Relaxed structures from a DFT study of gaseous Ge(hmds)2; name: bis(bis(trimethylsilyl)amido)germanium

They can include metastable forms and fragments. An ion may have rearranged or come apart. Learned potentials proposed many of the starting structures.

The neutral form of Ge(hmds)2 (12 C, 1 Ge, 36 H, 2 N and 4 Si atoms, singlet), relaxed in ωB97X-D3(BJ):
55
pbc="F F F"
Ge 1.523 -0.183 -0.15
C -0.864 -0.901 2.288
Si -1.08 -1.835 0.679
C -2.794 -1.531 -0.016
C -1 -3.65 1.156
N 0.188 -1.45 -0.452
Si 0.601 -2.559 -1.739
C -0.941 -3.25 -2.547
C 1.692 -3.958 -1.14
C 1.552 -1.645 -3.073
H -0.921 0.188 2.177
H 0.109 -1.146 2.744
H -1.647 -1.224 2.993
H -3.547 -1.696 0.773
H -3.015 -2.229 -0.837
H -2.93 -0.511 -0.4
H -1.798 -3.863 1.887
H -1.142 -4.334 0.307
H -0.037 -3.892 1.632
H -1.551 -3.865 -1.87
H -0.644 -3.886 -3.397
H -1.576 -2.44 -2.94
H 2.599 -3.553 -0.663
H 2.01 -4.588 -1.987
H 1.184 -4.603 -0.409
H 2.531 -1.284 -2.722
H 1.737 -2.329 -3.918
H 0.985 -0.784 -3.459
C 2.46 1.162 2.675
Si 1.509 2.305 1.53
C 0.357 3.317 2.607
C 2.76 3.425 0.702
N 0.608 1.354 0.372
Si -0.728 2.053 -0.501
C -2.3 2.142 0.517
C -0.319 3.81 -1.024
C -1.05 1.134 -2.101
H 2.958 1.763 3.454
H 1.793 0.447 3.181
H 3.242 0.592 2.15
H -0.212 4.072 2.047
H 0.953 3.846 3.369
H -0.36 2.668 3.133
H 2.286 4.189 0.07
H 3.437 2.831 0.067
H 3.375 3.941 1.458
H -2.595 1.172 0.939
H -2.188 2.85 1.352
H -3.129 2.5 -0.115
H -0.13 4.487 -0.178
H 0.565 3.831 -1.681
H -1.17 4.221 -1.592
H -0.153 1.155 -2.74
H -1.856 1.649 -2.649
H -1.339 0.086 -1.957

The cation of Ge(hmds)2 (12 C, 1 Ge, 36 H, 2 N and 4 Si atoms, charge +1, doublet), relaxed in ωB97X-D3(BJ):
55
pbc="F F F"
Ge 1.022 0.143 -0.507
C 0.136 -1.058 2.464
Si -0.362 -2.17 1.051
C -2.211 -2.259 0.868
C 0.348 -3.864 1.337
N 0.341 -1.494 -0.454
Si 0.676 -2.478 -1.916
C -0.848 -3.471 -2.294
C 2.182 -3.539 -1.673
C 1.005 -1.249 -3.288
H -0.234 -0.028 2.367
H 1.231 -1.031 2.582
H -0.277 -1.471 3.398
H -2.647 -2.651 1.801
H -2.505 -2.938 0.055
H -2.667 -1.278 0.674
H -0.066 -4.26 2.278
H 0.091 -4.579 0.542
H 1.444 -3.835 1.44
H -1.08 -4.21 -1.513
H -0.687 -4.026 -3.233
H -1.727 -2.824 -2.434
H 3.049 -2.931 -1.368
H 2.44 -4.03 -2.625
H 2.034 -4.326 -0.921
H 1.936 -0.675 -3.141
H 1.13 -1.796 -4.236
H 0.171 -0.544 -3.433
C 0.496 3.419 2.471
Si 1.35 2.732 0.972
C 1.878 4.054 -0.222
C 2.842 1.721 1.472
N 0.228 1.572 0.189
Si -1.485 1.944 -0.185
C -2.507 1.671 1.345
C -1.613 3.711 -0.749
C -2.015 0.822 -1.579
H 1.198 4.075 3.012
H -0.386 4.024 2.216
H 0.184 2.621 3.161
H 2.308 3.613 -1.136
H 2.659 4.677 0.243
H 1.053 4.717 -0.516
H 3.407 1.328 0.609
H 2.578 0.884 2.137
H 3.545 2.363 2.028
H -2.423 0.648 1.736
H -2.224 2.366 2.148
H -3.569 1.853 1.109
H -1.315 4.432 0.026
H -1.009 3.897 -1.65
H -2.665 3.921 -1.003
H -1.417 1.005 -2.487
H -3.062 1.05 -1.837
H -1.962 -0.248 -1.332

The anion of Ge(hmds)2 (12 C, 1 Ge, 36 H, 2 N and 4 Si atoms, charge -1, doublet), relaxed in ωB97X-D3(BJ):
55
pbc="F F F"
Ge 0.13 -1.284 -0.929
C 2.803 -1.845 2.152
Si 1.658 -0.412 1.694
C 2.331 1.115 2.587
C 0.009 -0.761 2.519
N 1.536 -0.216 0.002
Si 2.859 0.072 -1.038
C 2.4 1.128 -2.528
C 4.28 0.988 -0.193
C 3.611 -1.523 -1.706
H 2.43 -2.775 1.693
H 3.827 -1.674 1.781
H 2.855 -1.992 3.244
H 3.408 1.268 2.425
H 1.804 2.025 2.259
H 2.168 1.001 3.673
H -0.453 -1.677 2.124
H 0.166 -0.883 3.605
H -0.7 0.062 2.351
H 3.301 1.348 -3.127
H 1.946 2.084 -2.223
H 1.678 0.597 -3.166
H 3.965 1.977 0.177
H 5.089 1.142 -0.928
H 4.701 0.423 0.654
H 3.982 -2.151 -0.88
H 2.851 -2.103 -2.253
H 4.452 -1.316 -2.39
C -2.475 -3.072 0.167
Si -2.871 -1.247 -0.058
C -4.097 -1.203 -1.499
C -3.821 -0.767 1.504
N -1.494 -0.276 -0.341
Si -1.609 1.38 -0.753
C -3.238 2.184 -0.209
C -0.314 2.468 0.065
C -1.513 1.646 -2.615
H -1.767 -3.245 0.992
H -2.031 -3.512 -0.738
H -3.415 -3.607 0.394
H -3.598 -1.577 -2.409
H -4.97 -1.848 -1.298
H -4.465 -0.189 -1.715
H -4.269 0.236 1.443
H -4.634 -1.491 1.683
H -3.148 -0.788 2.376
H -3.251 3.217 -0.596
H -4.139 1.675 -0.583
H -3.307 2.24 0.889
H 0.704 2.163 -0.203
H -0.472 3.521 -0.228
H -0.402 2.401 1.161
H -0.591 1.204 -3.021
H -2.365 1.15 -3.111
H -1.535 2.718 -2.874
